First-principles data

HSE06 on r2SCAN geometries gives an In atom (neighbours O at 2.02, 2.08, 2.08 and 2.09 Å; nearest metal Ga at 3.17 Å; 6.15 Å from the defect) at an O vacancy holding one H (charge 0; as H on metal; the missing O was bonded to 2 In and 1 Ga; nearest metals Ga at 1.6 Å, In at 1.7 Å, Ga at 3.3 Å, In at 3.4 Å and Zn at 3.5 Å) in a-InGaZnO (In:Ga:Zn = 2:1:2) (remark: not checked against measurements; a learned potential made the glass; it may ionize in a larger cell; this method's Ga and In couplings were 30 to 70% too small in two measured radicals; the isotropic part lacks core polarization; this form is never the stable one in HSE06) a ¹¹⁵In Fermi contact hyperfine coupling of 28.2 MHz, a weakest principal hyperfine coupling to the indium-115 nucleus of 27.4 MHz, a principal ¹¹⁵In hyperfine coupling constant of intermediate magnitude of 27.4 MHz and an A_max(¹¹⁵In) (hyperfine principal value of largest magnitude) of 29.7 MHz. DFT-r2SCAN gives a Ga vacancy near the interface of Al2O3 on In0.5Ga0.5As(110) (1.0 Å into the In0.5Ga0.5As from interface 1, the upper (110) face of In0.5Ga0.5As against Al2O3, at a site bonded to 3 As + 1 O, Fermi level at the VBM of In0.5Ga0.5As, against α-Ga) (remark: one site in one model; the defect moves or rebonds away from this site; includes a wider rearrangement of the stack; not converged with the cell's size; not checked against measurements) a defect formation energy in charge state +2 of 2.49 eV and a defect formation energy in charge state +1 of 1.91 eV. DFT-r2SCAN gives gallium on the iridium site in IrSi [Pnma] a partial charge on gallium from Bader analysis of 0.61 e, an atomic magnetic moment of gallium of 0 μ_B, a defect relaxation volume of 4.3 Å3, a minimum Ga-Si distance of 2.50 Å and a minimum Ga-Ir distance of 2.64 Å. DFT-HSE06 predicts that interstitial F in a non-crystalline In-Ga-Zn mixed oxide (In:Ga:Zn = 2:1:1 by moles of metal) (mean over sites) (remark: a learned potential made the glass; not checked against measurements; a lower hop is often missed; one hop doesn't show how mobile it is) has a minimum F jump barrier, charge state -1 of 0.97 eV. PBE0-D3(BJ) on r2SCAN+rVV10 geometries predicts that the reaction Se-Se + CH3OH → Se-OCH3 + H-Se of one molecule with one Se-Se bond in glassy GeSe2 (at one 2.34 Å bond picked as typical, with the attacked Se bonded to 1 Se and 1 Ge, and the leaving Se to 1 Se and 1 Ge at an angle of 98° to the bond) (remark: a learned potential made the glass) has a theoretical Γ-point band gap of the cell before the molecule is introduced of 2.58 eV, a theoretical Γ-point electronic gap of the cell in the initial state (molecule in place, not yet reacted) of 2.58 eV, a theoretical electronic gap of the cell at k = 0 in the transition state (TS) of 2.48 eV and a theoretical zone-centre energy gap of the cell at the product geometry of 2.60 eV. HISS predicts that an O vacancy near the interface of nitrided SiO2 on Si0.75Ge0.25(110) strained to Si (3.4 Å into the amorphous SiO2 from interface 1, at a site bonded to 2 Si) (remark: one site in one model; one charge is only metastable; the same calculation in HSE06 missed its lab check) has an ε(+2/+1) − E_VBM, Si0.75Ge0.25 of -0.06 eV, an ε(+2/0) − E_VBM, Si0.75Ge0.25 of -0.81 eV and an ε(+1/0) − E_VBM, Si0.75Ge0.25 of -1.56 eV. PBEsol on HSE06 geometries gives the tin–vacancy complex (Sn_Ga–V_Ga) in zinc-blende GaAs (charge -1, spin 1/2, about C1 symmetry, nucleus: As with 4 Ga at 2.45 to 2.48 Å, 4.07 Å from the atom with the most spin, the higher in isotropic coupling's size of 2 such) (remark: probably depends on the cell's size; sensitive to the k-mesh) a quadrupole coupling constant e²qQ/h of ⁷⁵As of 8.36 MHz and a net spin within the atom's Voronoi cell of 0.043 electrons. PBEsol (partly with r2SCAN force constants) + T-matrix and Boltzmann transport gives nickel on the aluminum site in wurtzite AlN [P63mc] (charge -1, 2 unpaired electrons, no free-carrier scattering, 1e20 defects/cm³, averaged over directions) (remark: the same calculation in r2SCAN missed its lab check on dopants that give free carriers; the defect's scattering is probably a little low; leaves out scattering by the defect's spin or reorientation; from a small supercell, whose images affect the defect strongly; sensitive to a small gap between the defect's levels) a κ_lat(200 K) of 168 W/(m K), a κ_lat(400 K) of 97.1 W/(m K) and a κ_lat(600 K) of 70.3 W/(m K).